Simulation summary

| compound | space group | theory | ⟨ε2^inter⟩ (800–2500 nm) |
|---|---|---|---|
| Ta₄NiSi | I422 | r2SCAN | 46 |